Computed values

A C atom (bonded to 3 H and N) of gaseous ethylmethylamine (HNEtMe) (isolated molecule) was studied in CCSD(T) with a fixed core hole on r2SCAN+rVV10 geometries, where its XPS chemical shift of C 1s vs. C bonded to 4 H in CH4(g) equals 0.50 eV. Within r2SCAN, Zn-substituted wurtzite BeO (8.33% cation-site substitution) (zero stress, single Be44Zn4O48 SQS, homogeneous polarization switching via the nonpolar h-BN-like phase) is found to have a ferroelectric polarization P_s along c, half of the total reversal 2P_s of 119.1 μC/cm2. Within rev-vdW-DF2//r2SCAN+rVV10, the reaction Al* + F* + CH4(g) → Al(CH3)* + HF(g) at a top Al atom (originally bonded to 3 F and 3 O) on fluorinated α-Al2O3(0001), with 10.2 F per nm² (in a rebuilt form of the surface, 1.37 nm² cell) (remark: not checked against measurements; a state may be metastable; the surface has many rebuilt forms, and lower ones may exist) is found to have an energy change on ligand uptake of 1.84 eV. Within rev-vdW-DF2, RuF5 adsorbed on Ru(0001) precovered with 7.9 NH per nm² (1.02 nm² cell) (remark: the layer rearranges into a higher form than its reference, and a lower one may exist) is found to have a shortest adsorbate-surface Ru-Ru bond length of 2.54 Å, a shortest F-Ru distance (adsorbate F, surface Ru) of 2.17 Å and a maximum Ru-F bond length within the adsorbate of 2.07 Å. AlH(CH3O)* → AlH* + CH3O* on D0₂₃ ZrAl3(110) (Al-terminated) was studied in r2SCAN+rVV10//rev-vdW-DF2 (remark: this method puts whole depositions too far uphill), where its surface reaction energy ΔE, each adsorbate in its own cell equals 0.06 eV. NO on Ir(111) in the presence of preadsorbed EtCp (1.9 ligands/nm²) (slab area 1.61 × 10⁻¹⁴ cm² per cell) was studied in RPBE//rev-vdW-DF2 (remark: the same calculation in rev-vdW-DF2 missed its lab check on clean surfaces; the layer rearranges into a lower form than its reference), where its ΔE_ads (negative for stable adsorption) equals -1.51 eV. the gas-phase dissociation Hf(OMe)4(py)⁺ → Hf(OMe)4 + pyridine⁺ (py: pyridine) was studied in ωB97M-V//ωB97X-D3(BJ) (remark: not checked against measurements), where its ΔE_diss(0 K) equals 1.87 eV. An O atom (of a hydroxyl; neighbours In at 2.26 Å (which has 6 O), In at 2.32 Å (6 O); H at 0.973 Å; 0.97 Å from the defect) at interstitial H (charge +1; as a hydroxyl; nearest metals In at 2.5 Å, Ga at 2.6 Å, In at 2.6 Å, Ga at 2.8 Å and In at 2.8 Å) in amorphous indium-gallium oxide (2:1 In:Ga) was studied in LAK on r2SCAN geometries (remark: such values missed their lab check; a learned potential made the glass), where its nuclear quadrupole coupling constant C_Q of ¹⁷O equals -6.40 MHz and its asymmetry parameter of the nuclear quadrupole interaction equals 0.19. Within LAK ΔSCF on r2SCAN geometries, a Ga atom (with a share of the trapped electrons; neighbours O at 1.88, 1.95 and 1.95 Å; nearest metal In at 3.01 Å; 1.35 Å from the defect) at an O vacancy (charge 0; the missing O was bonded to 1 In and 2 Ga; nearest metals Ga at 1.3 Å, In at 1.9 Å, Ga at 2.0 Å, Zn at 3.3 Å and Ga at 3.4 Å) in amorphous 1:4:1 indium-gallium-zinc oxide (remark: not checked against measurements; a learned potential made the glass) is found to have a Ga 2p core-level shift (CLS) from the mean Ga binding energy in the pristine film of -0.44 eV. the aqueous reaction between the OH⁻ anion and Si(OH)3-F that breaks the Si–F bond (no extra explicit waters, [etchant] = 1 mol/L, by an associative mechanism) was studied in r2SCAN-D4/SMD//B3LYP-D4 (remark: this method missed its lab check; with so few waters the barrier may be far off), where its Gibbs free energy barrier at 25 °C (largest rise from the reactants or any preceding minimum) equals 56.0 kJ/mol and its per-bond log10 TST rate (rate in s⁻¹) for 1 M etchant at T = 25 °C equals 3.0. HF2⁻-mediated Si–N bond breaking in the Si(NH2)3-NH2 cluster model of silicon nitride in water (1 extra explicit H2O, 1 M etchant, associative mechanism) was studied in PBE0-D3(BJ)/SMD//B3LYP-D4 (remark: this method missed its lab check; with so few waters the barrier may be far off; ωB97M-V's Si-N barriers are far below those from measured etch rates), where its Gibbs free energy barrier at 25 °C (largest rise from the reactants or any preceding minimum) equals 61.2 kJ/mol and its per-bond log10 TST rate (rate in s⁻¹) for 1 M etchant at T = 25 °C equals 2.1. Within r2SCAN with a full core hole, an O atom (neighbours Ga at 1.88 Å (which has 4 O), In at 2.14 Å (6 O), In at 2.23 Å (5 O), Ga at 2.24 Å (5 O)) in amorphous 3:2:1 indium-gallium-zinc oxide (quenched structure 2, no defects, broadening of 1 eV, energy axis shifted so the ZnO peak matches experiment) (remark: not checked against measurements; a learned potential made the glass) is found to have an O K-edge σ_abs at peak 1 of 3 of 1.35 Mb, an O K-edge absorption cross section at the 2nd of 3 peaks of 0.80 Mb and an O K-edge NEXAFS cross section at the 3rd of 3 maxima of 0.43 Mb. Within DD-RSH-CAM, Cd on the Al site (Cd_Al) in ScAl7N8 (Cm, No. 8) (chemically ordered alloy, 2a site, 4 N neighbors, mean bond length 1.91 Å) (remark: a further charge may be stable; this method missed its lab check) is found to have a q_max (stable charge states) of 0.00 e and a lowest stable defect charge state of -1 e. the gas-phase addition Nb((CH3)3CN)(N(CH3)2)3 + SiH2Cl2 → Nb(SiH2ClNC(CH3)3)(N(CH3)2)3Cl was studied in ωB97X-D3(BJ), where its q_Hirshfeld(Nb) in the product equals 0.83 e and its q_Hirshfeld(Si) in the product equals 0.32 e. Ca5Zr4O13 (Cmc21, No. 36) was studied in LDA (remark: not checked against measurements), where its total (electronic + ionic) dielectric constant (at 0 K) equals 27.4. The reaction Zr* + 4 F* + 3 CF3COOH(g) → ZrF(CF3COO)3(g) + 3 HF(g) at the added Zr atom (originally bonded to 6 F) on β-ZrF4(100) with one added ZrF4 unit (periodic surface cell, 1.54 nm² in area) was studied in rev-vdW-DF2//r2SCAN+rVV10 (remark: r2SCAN+rVV10 missed its lab check on which materials etch), where its energy of the overall reaction per atom removed equals 2.08 eV. Within HSE06, K on the Al site (K_Al) in Ga7AlAs8 (F-43m, No. 216) (chemically ordered alloy) (remark: not converged with the cell's size; a charge may not be stable) is found to have a zero-phonon transition energy for electron capture by the q = 0 defect of 0.77 eV, a structural relaxation energy after a defect of charge 0 captures an electron of 0.10 eV, an average phonon energy for electron capture in charge state 0 of 22 meV, a classical energy barrier to non-radiative electron capture by the defect in charge state 0 of 1.07 eV, a peak photon energy emitted if electron capture by the 0 charge state is radiative of 0.67 eV and a spectral width of the emission at T = 300 K (e⁻ capture, initial q = 0) of 0.18 eV. Within HSE06 ΔSCF on r2SCAN geometries, the Ti–N complex (Ti_Mo–N_S) in 2H-MoS2 (2H polytype, at the measured lattice, charge -1, atom: N with 1 Ti at 1.97 Å and 2 Mo at 1.98 Å, part of the defect) (remark: such values missed their lab check) is found to have a N 1s XPS chemical shift vs. N on the S site (q = -1) of 0.01 eV. A C atom (bonded to 3 H and In; C-In 2.17 Å) of intact adsorbed InMe3 on clean (10-10) surface of GaN (surface coverage 1.01 nm⁻²) was studied in HSE06 ΔSCF on r2SCAN+rVV10 geometries (remark: not checked against measurements; at best metastable, as a reacted form is lower), where its C 1s binding energy shift with respect to C bound to 3 H and one In in gaseous trimethylindium equals -1.13 eV. RhCl(CO)2* → RhCl(CO)* + CO* on CH3-precovered Rh(111) (6.0 CH3/nm²) (slab area 1.01 × 10⁻¹⁴ cm² per cell) was studied in optB88-vdW//rev-vdW-DF2 (remark: the same calculation in rev-vdW-DF2 missed its lab check on clean surfaces' barriers; the barrier may be too high, as the path starts above the reactants' lowest state; the layer rearranges into a higher form than its reference, and a lower one may exist; the search may have missed a lower arrangement of the layer; any barrier to entering the layer is left out), where its saddle-point energy with respect to the gaseous reactant equals -2.84 eV. The reaction Si-O + CH3OH → Si-OCH3 + H-O of one molecule with one Si-O bond in Si36O75H6 model of amorphous SiO2 with a 1:6 OH-to-Si ratio (bare site, d(Si–O) = 1.61 Å at one site picked for a low product energy, attacked Si coordination 4 O, leaving O coordination 2 Si, ∠ to bond 141°) was studied in r2SCAN+rVV10 (remark: the glass is a bond-switching model), where its net Bader charge of the silicon atom under attack equals 3.27 e and its QTAIM charge of the leaving O atom equals -1.64 e. Within HSE06 on r2SCAN geometries, an H that isn't a hydroxyl's at an O vacancy holding one H (charge 0; with one electron trapped on metals) in amorphous gallium-zinc oxide (1:1 Ga:Zn) (remark: not checked against measurements; a learned potential made the glass; such forms are almost never the stable ones; some sites may ionize in a larger cell; some sites aren't minima in HSE06) is found to have an average isotropic ¹H hyperfine coupling constant over 33 sites of 59 MHz, a minimum isotropic ¹H hyperfine coupling constant over 33 sites of -41 MHz, an isotropic part of the ¹H hyperfine tensor (highest value among 33 sites) of 253 MHz, a ¹H isotropic HFCC std. dev. (1σ, 33 sites) of 62 MHz, a ¹H isotropic hyperfine interaction, mean for the 3 sites bonded to 1 Ga of 60 MHz and a ¹H isotropic hyperfine interaction, mean for the 9 sites bonded to 2 Ga of 59 MHz. A P-on-In antisite defect (P_In) in cubic InP (F-43m, No. 216) (charge 0, C3v symmetry, local vibrational mode: the 2nd highest of 6, mostly of atoms other than the defect's P, 2-fold degenerate, in a phonon gap) was studied in PBEsol at r2SCAN's lattice (remark: its lab check passed, but had no case like this), where its harmonic wavenumber for a supercell of 64 lattice sites with single-k-point sampling equals 276 cm-1. An O atom (bonded to 3 Ga; 3.26 Å from the defect) at interstitial H (charge -1; as a hydroxyl; nearest metals Ga at 2.4 Å, Ga at 2.5 Å, Ga at 2.6 Å, Ga at 2.6 Å and Ga at 2.9 Å) in Ga2O3 with an amorphous structure was studied in r2SCAN (remark: not checked against measurements; a learned potential made the glass; metals trap two of the electrons; includes a lasting rearrangement of the glass; without the cell's charged background, about 0.2 eV higher per unit of positive charge; with the core hole its sign may differ), where its initial-state contribution to the O 1s binding energy shift from the average over O atoms in the defect-free film equals -0.20 eV and its initial-state chemical shift of the O 1s XPS binding energy from the same atom's defect-free value equals -0.65 eV. An O atom (bonded to 1 In and 2 Ga at 1.82 to 2.12 Å) in amorphous indium-gallium oxide (1:5 In:Ga) (non-defective cell, melt-quench realization 5) was studied in LAK on r2SCAN geometries (remark: such values missed their lab check; a learned potential made the glass), where its nuclear quadrupole coupling constant C_Q of ¹⁷O equals 3.26 MHz. Within r2SCAN+rVV10, the band of the bend of OH bonded to Si (the higher in wavenumber of 2 such; one mode per cell) at the reacting site after the step O-H* + HfCp2Cl2 → O-Hf(C5H5)2Cl* + HCl on α-cristobalite SiO2(101) with a single-silanol density of 4.9 nm⁻² (computational cell 1.6 nm² in area) (remark: the product may have lower forms) is found to have a relative weight of the specified vibration in the band of 76 %. a free-standing (011) film of 8 cation layers cut from polar orthorhombic (Pca21) Hf0.5Zr0.5O2 (polar axis c, Hf and Zr in alternate planes, at -3% biaxial strain, bare) was studied in r2SCAN+rVV10 (remark: not checked against measurements; it may have no barrier to the lower form; only metastable), where its eff. coordination no., cation layer 1 from the positive-polarization side equals 4.6, its eff. coordination no., cation layer 2 from the positive-polarization side equals 5.9, its eff. coordination no., cation layer 3 from the positive-polarization side equals 6.2, its eff. coordination no., cation layer 4 from the positive-polarization side equals 6.6, its eff. coordination no., cation layer 5 from the positive-polarization side equals 6.6 and its eff. coordination no., cation layer 6 from the positive-polarization side equals 6.7. Within HSE06 on r2SCAN geometries, a Ga atom (bonded to 5 O; 2.92 Å from the defect) at interstitial H (charge +1; as a hydroxyl; nearest metals Ga at 2.3 Å, In at 2.6 Å, Ga at 2.8 Å, Ga at 2.8 Å and Ga at 2.9 Å) in amorphous 1:2:1 indium-gallium-zinc oxide (remark: such values missed their lab check; a learned potential made the glass) is found to have a ⁷¹Ga quadrupole coupling C_Q (eQV_zz/h) of -16.0 MHz. Within r2SCAN-D4/SMD//B3LYP-D4, In–O bond scission in aqueous In(OH)2(H2O)-OIn(OH)2(H2O), a molecular model of In2O3, by H2O with the aid of NH3 (with 3 extra water molecules treated explicitly, 1 mol L⁻¹ etchant, via hydrolysis) (remark: this method missed its lab check; the change with temperature is unreliable; rough, as its top isn't a saddle; the metal has fewer neighbors than in many solids, so may react far more easily than its film; the metal may hold too few waters; ωB97M-V's barriers on metals are below measured ones; forms with a further bridge, which can be much lower, were left out) is found to have a per-bond log10 TST rate (rate in s⁻¹) for 1 M etchant at T = 80 °C of 7.7. A C atom (in CO; bonded to O, and to 3 Pt of the surface; one of 2 alike) of the adsorbed product of the step Co(C5H5)(CO)* → Co(C5H5)* + CO* (earlier: CoCp(CO)2 dissociates at its bond to CO) on bare (111)-oriented platinum surface (surface coverage 0.94 nm⁻²) was studied in RPBE ΔSCF on r2SCAN+rVV10 geometries (remark: its lab check passed, but had no case like this; the program warned about the relaxation's electronic state; the product may have lower forms), where its C 1s core-level binding energy (CLBE, Fermi-level reference, aligned to one measured peak) equals 285.71 eV. an extra N atom in amorphous TiN (mean over cells, no tunneling) was studied in r2SCAN + harmonic transition-state theory (remark: not checked against measurements; a most stable site has a host atom moved to another place, and a lower one may have been missed; exchange with the host's own atoms wasn't searched, and may be easier; for H in metallic glasses such barriers are mostly above the measured ones; a learned potential made the glass; may be off by several orders of magnitude), where its log10 of the diffusion coefficient in m²/s at 25 °C equals -67.7, its log10 of the diffusion coefficient in m²/s at 100 °C equals -55.4 and its log10 of the diffusion coefficient in m²/s at 400 °C equals -33.6. The Hf–Ca complex (Hf_Y–Ca_Y) in cubic Y2O3 (Ia-3, No. 206) (most stable geometry for each charge state) was studied in HSEsol (remark: not checked against measurements), where its relaxation volume of the defect with charge 0 equals -5.7 Å3, its min. slope of formation energy vs. (001) biaxial tensile strain across orientational variants of the defect, charge 0 equals 50 meV/%, its biaxial strain coefficient of the defect formation energy ((001) plane, tensile positive), highest value over all orientations, charge state 0 equals 63 meV/%, its strain derivative of the defect formation energy for uniaxial stress along [110] (tensile strain positive), charge state 0, minimum over defect orientations equals 2 meV/% and its strain derivative of the defect formation energy for uniaxial stress along [110] (tensile strain positive), charge state 0, maximum over defect orientations equals 41 meV/%.